First-principles data

At the r²SCAN level, interstitial Si in Gd3Al5O12 in Ia-3d shows a Si binding energy (one added atom) of -7.44 eV, a partial atomic volume of a single added Si atom of 30.4 Å^3 and a Δμ$_{tot}$ of the cell upon incorporation of a single Si atom of 0.00 Bohr magnetons. According to r²SCAN, interstitial Si in Ti2ZnN in Cmcm has a Si binding energy (one added atom) of -0.69 eV, a partial atomic volume of a single added Si atom of 12.3 Å^3 and a Δμ$_{tot}$ of the cell upon incorporation of a single Si atom of 0.00 Bohr magnetons. At the r²SCAN level, an interstitial Si atom in wurtzite-derived MnGeN$_{2}$ (remark: with the framework broken) shows a Si binding energy (one added atom) of -4.68 eV. According to r²SCAN, interstitial Si in Ti5NbC4 in C2/m has a Si binding energy (one added atom) of -0.73 eV, a partial atomic volume of a single added Si atom of 15.8 Å^3 and a Δμ$_{tot}$ of the cell upon incorporation of a single Si atom of -2.07 Bohr magnetons.